| formula | system | theory | remark | result |
|---|---|---|---|---|
| glassy GeSe2 | one H2O molecule, transition state at a single cell's bottleneck: centre to nearest atom of the empty glass 2.38 Å, shortest guest–glass separation H···Se 2.55 Å | r2SCAN+rVV10 | a learned potential made the glass | harmonic wavenumber of the guest with the glass held still (7th highest mode) 170 cm-1; harmonic wavenumber of the guest with the glass held still (8th highest mode) 130 cm-1 |
| glassy GeO2 | one N2 molecule, at rest in the deepest energy well of a single cell, centered 3.22 Å from the closest atom of the undisturbed matrix, with a closest contact of 3.02 Å between N and O | r2SCAN+rVV10 | a learned potential made the glass | harmonic wavenumber of the guest with the glass held still (highest mode) 2500 cm-1; harmonic wavenumber of the guest with the glass held still (2nd highest mode) 130 cm-1; harmonic wavenumber of the guest with the glass held still (3rd highest mode) 110 cm-1; harmonic wavenumber of the guest with the glass held still (4th highest mode) 90 cm-1; harmonic wavenumber of the guest with the glass held still (5th highest mode) 70 cm-1; harmonic wavenumber of the guest with the glass held still (6th highest mode) 60 cm-1 |
| glassy GeS2 | one HF molecule, at one cell's lowest site, centred 3.04 Å from the nearest atom of the undisturbed glass, closest contacts H to S 2.14 Å and H to Ge 3.05 Å, at rest | r2SCAN+rVV10 | a learned potential made the glass | harmonic wavenumber of the guest with the glass held still (highest mode) 3480 cm-1; harmonic wavenumber of the guest with the glass held still (2nd highest mode) 610 cm-1; harmonic wavenumber of the guest with the glass held still (3rd highest mode) 530 cm-1; harmonic wavenumber of the guest with the glass held still (4th highest mode) 150 cm-1; harmonic wavenumber of the guest with the glass held still (5th highest mode) 80 cm-1; harmonic wavenumber of the guest with the glass held still (6th highest mode) 30 cm-1 |